- Rb2BaSnI6 (space group R3): PBEsol shear modulus (Hill average) 3.71 GPa, Young's modulus (Hill average) 10.22 GPa, elastic constant C11 21.98 GPa, elastic constant C12 14.92 GPa, elastic constant C13 11.77 GPa, elastic constant C33 13.45 GPa
- triclinic CuSc3O6 (space group P-1, triclinic): SevenNet-l3i5+D3(BJ) (machine-learned potential) shear modulus (Hill average) 66.50 GPa, Young's modulus (Hill average) 176.4 GPa, Poisson's ratio (Hill average) 0.326, longitudinal speed of sound in a polycrystal 7.604 km/s, transverse speed of sound in a polycrystal 3.860 km/s, elastic Debye temperature 580.0 K
- orthorhombic SnZnO3 (space group Amm2, orthorhombic): MACE-MPA-0 (machine-learned potential) shear modulus (Hill average) 22.62 GPa, Young's modulus (Hill average) 61.27 GPa, Poisson's ratio (Hill average) 0.354, longitudinal speed of sound in a polycrystal 4.748 km/s, transverse speed of sound in a polycrystal 2.255 km/s, elastic Debye temperature 291.9 K
- RbNaCd2P2 (space group P4mm): PBEsol shear modulus (Hill average) 15.02 GPa, Young's modulus (Hill average) 37.95 GPa, elastic constant C11 77.61 GPa, elastic constant C12 12.24 GPa, elastic constant C13 15.03 GPa
- tetragonal zircon VBiO4 (space group I41/amd, tetragonal): PBEsol shear modulus (Hill average) 37.11 GPa, Young's modulus (Hill average) 101.1 GPa, elastic constant C11 202.0 GPa, elastic constant C12 44.87 GPa, elastic constant C13 89.16 GPa, elastic constant C33 284.5 GPa
- orthorhombic In2TiHf5 (space group C222, orthorhombic): PET-OMAD-S (machine-learned potential) shear modulus (Hill average) 49.52 GPa, Young's modulus (Hill average) 128.1 GPa, highest zone-centre vibration of the computed cell 197.3 cm⁻¹, energy of mixing from Ti3In and Hf3In in the I4/mmm structure 15.02 meV/atom, Poisson's ratio (Hill average) 0.293, longitudinal speed of sound in a polycrystal 3.788 km/s
- tetragonal Ga3Y6Ca2Si (space group I4mm, tetragonal): SevenNet-l3i5 (machine-learned potential) (remark: doubtful: it relaxed to a cell whose proportions differ from the given one's by over 8%) shear modulus (Hill average) 15.32 GPa, Young's modulus (Hill average) 41.07 GPa, elastic constant C11 66.33 GPa, elastic constant C12 24.60 GPa, elastic constant C13 36.10 GPa, elastic constant C33 61.56 GPa
- Cd6S5Te (space group Cm): PET-OMat-S (machine-learned potential) shear modulus (Hill average) 15.61 GPa, Young's modulus (Hill average) 42.33 GPa, Poisson's ratio (Hill average) 0.356, longitudinal speed of sound in a polycrystal 3.807 km/s, transverse speed of sound in a polycrystal 1.802 km/s, elastic Debye temperature 199.5 K
- SnPb2ZnSeTe3 (space group Pm): PBEsol shear modulus (Hill average) 17.69 GPa, Young's modulus (Hill average) 44.92 GPa, highest zone-centre vibration of the computed cell 154.0 cm⁻¹, energy of mixing from Pb3ZnSeTe3 and Sn3ZnSeTe3 in the Amm2 structure -0.801 meV/atom, Poisson's ratio (Hill average) 0.270, longitudinal speed of sound in a polycrystal 2.787 km/s
- Zn2CdAl2Se6 (space group P1): SevenNet-0 (machine-learned potential) shear modulus (Hill average) 17.36 GPa, Young's modulus (Hill average) 44.27 GPa, highest zone-centre vibration of the computed cell 328.0 cm⁻¹, energy of mixing from Zn3Al2Se6 and Cd3Al2Se6 in the R3 structure 1.315 meV/atom, Poisson's ratio (Hill average) 0.275, longitudinal speed of sound in a polycrystal 3.532 km/s
- Cd4PbS5 (space group I4/mmm): PET-MAD-S 1.6 (machine-learned potential) shear modulus (Hill average) 32.85 GPa, Young's modulus (Hill average) 85.20 GPa, elastic constant C11 106.6 GPa, elastic constant C12 51.29 GPa, elastic constant C13 46.97 GPa, elastic constant C33 126.6 GPa
- triclinic Al9Ni2Ti (space group P-1, triclinic): PET-OMat-S (machine-learned potential) shear modulus (Hill average) 46.23 GPa, Young's modulus (Hill average) 120.7 GPa, highest zone-centre vibration of the computed cell 381.5 cm⁻¹, Poisson's ratio (Hill average) 0.305, longitudinal speed of sound in a polycrystal 6.579 km/s, transverse speed of sound in a polycrystal 3.482 km/s
- tetragonal In2Hf (space group P4/mmm, tetragonal): PET-MAD-S 1.6 (machine-learned potential) shear modulus (Hill average) 32.11 GPa, Young's modulus (Hill average) 84.33 GPa, elastic constant C11 129.7 GPa, elastic constant C12 26.62 GPa, elastic constant C13 50.68 GPa, elastic constant C33 178.6 GPa
- tetragonal HfAg2LiNaS4 (space group P-42m, tetragonal): AM05 shear modulus (Hill average) 11.62 GPa, Young's modulus (Hill average) 30.86 GPa, highest zone-centre vibration of the computed cell 409.6 cm⁻¹, energy of mixing from NaAg3HfS4 and NaLi3HfS4 in the P-43m structure -5.779 meV/atom, Poisson's ratio (Hill average) 0.328, longitudinal speed of sound in a polycrystal 3.299 km/s
- cubic Co4MnY (space group F-43m, cubic): SevenNet-0 (machine-learned potential) shear modulus (Hill average) 29.54 GPa, Young's modulus (Hill average) 81.39 GPa, elastic constant C11 137.7 GPa, elastic constant C12 97.27 GPa, elastic constant C44 38.13 GPa, Poisson's ratio (Hill average) 0.378
- Rb2NbCl3F (space group Immm): MACE-MPA-0 (machine-learned potential) shear modulus (Hill average) 11.15 GPa, Young's modulus (Hill average) 28.76 GPa, Poisson's ratio (Hill average) 0.290, longitudinal speed of sound in a polycrystal 3.332 km/s, transverse speed of sound in a polycrystal 1.813 km/s, elastic Debye temperature 200.2 K
- monoclinic CuNb4 (space group C2/m, monoclinic): MACE-MPA-0 (machine-learned potential) shear modulus (Hill average) 45.37 GPa, Young's modulus (Hill average) 124.5 GPa, Poisson's ratio (Hill average) 0.372, longitudinal speed of sound in a polycrystal 5.144 km/s, transverse speed of sound in a polycrystal 2.323 km/s, elastic Debye temperature 302.2 K
- cubic InTe (space group Fm-3m, cubic): PET-OMAD-S (machine-learned potential) shear modulus (Hill average) 17.02 GPa, Young's modulus (Hill average) 45.38 GPa, elastic constant C11 77.64 GPa, elastic constant C12 29.16 GPa, elastic constant C44 13.39 GPa, Poisson's ratio (Hill average) 0.333
- tetragonal GaInNa2Se4 (space group I-42m, tetragonal): PET-MAD-S 1.6 (machine-learned potential) shear modulus (Hill average) 7.72 GPa, Young's modulus (Hill average) 21.54 GPa, elastic constant C11 42.46 GPa, elastic constant C12 36.91 GPa, elastic constant C13 23.96 GPa, elastic constant C33 55.90 GPa
- tetragonal Ti3Cu3NbTa (space group P4mm, tetragonal): PET-OMAD-S (machine-learned potential) shear modulus (Hill average) 29.16 GPa, Young's modulus (Hill average) 81.81 GPa, elastic constant C11 146.5 GPa, elastic constant C12 134.2 GPa, elastic constant C13 132.7 GPa, elastic constant C33 182.6 GPa
- tetragonal Zn2CdMgTe4 (space group I-42m, tetragonal): PET-MAD-S 1.6+D3(BJ) (machine-learned potential) shear modulus (Hill average) 18.16 GPa, Young's modulus (Hill average) 47.84 GPa, elastic constant C11 57.44 GPa, elastic constant C12 35.73 GPa, elastic constant C13 36.23 GPa, elastic constant C33 62.02 GPa
- open-framework Si (Si24) (space group Cmcm, orthorhombic): PBEsol shear modulus (Hill average) 46.47 GPa, Young's modulus (Hill average) 117.2 GPa, Poisson's ratio (Hill average) 0.261, Vickers hardness (empirical estimate) 7.017 GPa, longitudinal speed of sound in a polycrystal 8.151 km/s [measured: Si (Fd-3m): shear modulus 64.5 GPa, Young's modulus 160 GPa (300 K, nominal value), longitudinal speed of sound 8.47 km/s; Si (amorphous): Knoop hardness 1183 kgf/mm²; Si (cubic, Fd-3m): Poisson's ratio 0.28]
- CrCo5 (space group P4/mmm): MEAM (force field) shear modulus (Hill average) 71.41 GPa, Young's modulus (Hill average) 190.9 GPa, elastic constant C11 319.3 GPa, elastic constant C12 111.7 GPa, elastic constant C13 159.1 GPa, elastic constant C33 258.5 GPa
- orthorhombic CuPdScY (space group Amm2, orthorhombic): PET-OMat-S (machine-learned potential) shear modulus (Hill average) 24.19 GPa, Young's modulus (Hill average) 65.92 GPa, Poisson's ratio (Hill average) 0.363, longitudinal speed of sound in a polycrystal 4.250 km/s, transverse speed of sound in a polycrystal 1.973 km/s, elastic Debye temperature 242.5 K
- Cd4ZnSe2Te3 (space group Imm2): PET-OMat-S (machine-learned potential) shear modulus (Hill average) 15.68 GPa, Young's modulus (Hill average) 41.56 GPa, Poisson's ratio (Hill average) 0.325, longitudinal speed of sound in a polycrystal 3.339 km/s, transverse speed of sound in a polycrystal 1.700 km/s, elastic Debye temperature 178.1 K
- monoclinic MgGeO3 (space group C2/m, monoclinic): rigid-ion Morse (force field) shear modulus (Hill average) 66.69 GPa, Young's modulus (Hill average) 169.6 GPa, Poisson's ratio (Hill average) 0.271, longitudinal speed of sound in a polycrystal 6.994 km/s, transverse speed of sound in a polycrystal 3.918 km/s, elastic Debye temperature 582.4 K [measured: MgGeO3 (ilmenite structure, R-3): longitudinal speed of sound 7.97 km/s (polycrystal), transverse speed of sound 4.21 km/s (polycrystal)]
- tetragonal W5Ti3 (space group I-4m2, tetragonal): PET-OMAD-S (machine-learned potential) shear modulus (Hill average) 60.06 GPa, Young's modulus (Hill average) 164.5 GPa, elastic constant C11 293.1 GPa, elastic constant C12 170.6 GPa, elastic constant C13 170.0 GPa, elastic constant C33 288.6 GPa
- orthorhombic BeTe (space group Cmc21, orthorhombic): PBEsol shear modulus (Hill average) 40.48 GPa, Young's modulus (Hill average) 99.18 GPa, highest zone-centre vibration of the computed cell 526.1 cm⁻¹, Poisson's ratio (Hill average) 0.225, longitudinal speed of sound in a polycrystal 4.714 km/s, transverse speed of sound in a polycrystal 2.808 km/s
- cubic InRhNbLi (space group F-43m, cubic): PET-MAD-S 1.6+D3(BJ) (machine-learned potential) shear modulus (Hill average) 60.08 GPa, Young's modulus (Hill average) 158.6 GPa, elastic constant C11 196.3 GPa, elastic constant C12 121.8 GPa, elastic constant C44 82.82 GPa, Poisson's ratio (Hill average) 0.320
- trigonal SnPb5Se3Te3 (space group P3m1, trigonal): PBEsol shear modulus (Hill average) 28.65 GPa, Young's modulus (Hill average) 71.92 GPa, elastic constant C11 85.57 GPa, elastic constant C12 23.29 GPa, elastic constant C13 38.19 GPa
- tetragonal AuZr4Ge (space group I422, tetragonal): PET-OMAD-S (machine-learned potential) shear modulus (Hill average) 38.61 GPa, Young's modulus (Hill average) 103.8 GPa, elastic constant C11 160.3 GPa, elastic constant C12 90.69 GPa, elastic constant C13 84.66 GPa, elastic constant C33 154.9 GPa
- trigonal Zn2HgSSe2 (space group P3m1, trigonal): PET-MAD-S 1.6 (machine-learned potential) shear modulus (Hill average) 23.17 GPa, Young's modulus (Hill average) 61.38 GPa, elastic constant C11 88.81 GPa, elastic constant C12 39.64 GPa, elastic constant C13 38.82 GPa, elastic constant C33 116.0 GPa